First-principles data

Q: What does RPBE//rev-vdW-DF2 give for AlF on RhAl(110) with mixed Al/Rh termination (slab cell with a surface area of 1.01 nm²) (remark: not checked against measurements; the surface itself rearranges)?
A: The mean adsorption energy per adsorbate (negative if bound) (8.9 per nm²) is -2.38 eV.

Q: What does r2SCAN meta-GGA give for an O atom (bonded to 3 In and 1 Ga; to 2 In and 1 Ga without the defect; 2.83 Å from the defect) at interstitial H (charge -1; as H on metal; nearest metals Ga at 1.6 Å, In at 2.1 Å, Ga at 2.9 Å, Ga at 3.3 Å and Ga at 3.7 Å) in amorphous In-Ga-Zn oxide (In:Ga:Zn = 2:1:1) (remark: not checked against measurements; a learned potential made the glass; usually not the lowest form at this charge; includes a lasting rearrangement of the glass; without the cell's charged background, about 0.2 eV higher per unit of positive charge; with the core hole its sign may differ)?
A: The initial-state O 1s binding-energy shift (relative to its element's mean in the defect-free film) is 0.40 eV and the initial-state O 1s binding-energy shift (relative to the same atom without the defect) is -0.03 eV.

Task: estimate the harmonic transition-state theory on RPBE//rev-vdW-DF2 result for the TaI5 + SiCl3 → TaI4 + SiCl3I reaction with all species adsorbed on Si-terminated TaSi2(10-12) (remark: the barrier may be far too high, as the path may not begin at the reactant's lowest pose; only an estimate, as no saddle converged; further bonds break past the saddle).
Answer: log10 of the forward rate constant in s⁻¹ (200 °C, per site at unit coverages) 0.3, log10 of the forward rate constant in s⁻¹ (300 °C, per site at unit coverages) 2.4, log10 of the forward rate constant in s⁻¹ (400 °C, per site at unit coverages) 3.9 and log10 of the backward rate constant in s⁻¹ (300 °C, per site at unit coverages) -0.8

Task: estimate the rev-vdW-DF2//r²SCAN+rVV10 result for the reaction Hf(NMe2)4 → Hf(NMe2)3* + NMe2* (Hf(NMe2)4 = tetrakis(dimethylamido)hafnium) at a full inhibitor layer of iodoethane (bound by EtI → C2H4* + I* + ½ H2; 2.5 per nm²), less one molecule per cell, on bare Ru(0001) (1.57 nm² cell) (remark: not checked against measurements; the inhibitors move aside, over an unknown barrier).
Answer: transition-state energy (relative to the separated reactants) -0.23 eV, activation barrier (from the adsorbed state) 0.45 eV, shift of the transition-state energy by the inhibitor (inhibited less uninhibited surface, each at its best site) 2.33 eV and reaction energy (from the separated reactants to the adsorbed products) -0.77 eV

Task: estimate the PBEsol (partly with r²SCAN force constants) + T-matrix result for copper in an interstitial position (Cu(i)) in GaP (gallium monophosphide) (q = +1) (remark: not checked against measurements; the defect's scattering is probably a little low; a weak resonance can come from the cell's size).
Answer: resonant phonon-scattering frequency 1.8 THz

Task: estimate the r²SCAN+rVV10 result for one CO2 molecule in a-SiCN:H (39 at.% H, Si36N22C28H54) (at the migration bottleneck of one glass model, centred 1.96 Å from the nearest atom before gas insertion, tightest contact 2.12 Å from guest C to host H) (remark: the glass is a bond-switching model; for the intact gas, which may also react with the glass).
Answer: length of the hop over the barrier 4.4 Å, largest net move of an atom of the glass in the hop over the barrier 1.2 Å, barrier of that single hop from its shallower side (at coarser settings) 0.14 eV and barrier of that single hop from its deeper side (at coarser settings) 0.46 eV

Q: What does PBEsol ΔSCF on r²SCAN+rVV10 geometries give for a C atom (in C2H6Al; bonded to 3 H and Al; one of 2 alike) of reacted AlMe3 (split into C2H6AlCl (with Cl from the slab, with no bond to the surface) and CH3 (on Si)) on Si(111), with one Cl on each top Si atom (coverage 0.87 per nm²) (remark: not checked against measurements; other products may be lower)?
A: The core-level C 1s binding-energy shift (relative to C bonded to 3 H and Al in gaseous AlMe3) is -0.81 eV.

Task: estimate the optB88-vdW//rev-vdW-DF2 result for O2* on Rh(111) with C5H5 preadsorbed at 1.3 nm⁻² (slab cell with a surface area of 1.57 nm²) (remark: the same calculation in rev-vdW-DF2 missed its lab check on clean surfaces).
Answer: adsorption energy (negative if bound) -1.88 eV

Task: estimate the r²SCAN + Landauer transport result for F-decorated Σ5 (210)[001] symmetric tilt GB in face-centred cubic Cu (sitting substitutionally on Cu positions, solute excess counted as 7.0 solute atoms per nm²) (remark: this method missed its lab check on pure metals' clean boundaries; the solute changed the boundary's structure).
Answer: specific resistance added to the clean boundary's 1.28 fΩ m², specific resistance 1.42 fΩ m², mean electron reflection probability 62.2 % and Landauer conductance per area 0.4373 ×10¹⁵ S/m²

Task: estimate the harmonic transition-state theory on RPBE//rev-vdW-DF2 result for B–O bond scission of BO* to B* + O* over the Al termination of Al3Ti(110).
Answer: log10 of the forward rate constant in s⁻¹ (200 °C) -2.4, log10 of the forward rate constant in s⁻¹ (300 °C) 0.3 and log10 of the forward rate constant in s⁻¹ (400 °C) 2.1

Q: What does PBEsol ΔSCF on r²SCAN+rVV10 geometries give for a surface O atom (bonded to 2 Si; 1.4 Å below the surface's top heavy atom; one of 4 alike) of (101) facet of SiO2 in the α-cristobalite phase capped with 4.9 NH2 per nm² (remark: its lab check passed, but had no case like this; one of several forms of this termination; the surface is metastable, as it has a lower form)?
A: The core-level O 1s binding energy (from the vacuum level, calibrated to one measured line) is 536.56 eV and the core-level O 1s binding-energy shift (relative to the substrate's own line) is 0.21 eV.

Task: estimate the CCSD(T)//ωB97X-D3(BJ) result for the gas-phase electron-impact dissociative ionization C2F5Cl + e⁻ → CF3⁺ + CF2Cl + 2e⁻ (parent molecule: chloropentafluoroethane).
Answer: thermochemical threshold energy at 0 K 13.05 eV

Task: estimate the PBE0-D3(BJ)//ωB97X-D3(BJ) result for cleavage of the BOCl–Cl bond in gas-phase BOCl2 (remark: not checked against measurements).
Answer: bond dissociation energy at 0 K 1.30 eV

Task: estimate the rev-vdW-DF2 result for SiH4* on Si-terminated NbSi2(10-12) (remark: this method missed its lab check on binding energies; some starts fell apart, so it may be short-lived).
Answer: harmonic free energy of adsorption at 10 Pa (200 °C) 0.30 eV, harmonic free energy of adsorption at 10 Pa (300 °C) 0.54 eV and harmonic free energy of adsorption at 10 Pa (400 °C) 0.78 eV

Task: estimate the r²SCAN-D4/SMD//B3LYP-D4 with 12 explicit outer waters result for the acid dissociation equilibrium [In(NH3)2(H2O)4]³⁺ ⇌ [In(NH3)2(OH)(H2O)3]²⁺ + H⁺ in water (remark: the same calculation in ωB97M-V/SMD missed its lab check; the method's mean absolute error on like measurements is 2.6 log units).
Answer: pKa at 25 °C -0.3

Q: What does RPBE on rescaled rev-vdW-DF2 geometries give for boron interstitial in the subsurface region of Al3Ta(110) (Al-terminated) (areal boron concentration 1.4 nm⁻², lowest-energy configuration with the atom 2.15–5 Å below the surface) (remark: the same calculation in rev-vdW-DF2 missed its lab check on pure metals)?
A: The absorption energy (B taken from gaseous BH3 minus 3/2 H2, negative if exothermic) is 0.42 eV and the energy relative to B on the surface is -0.38 eV.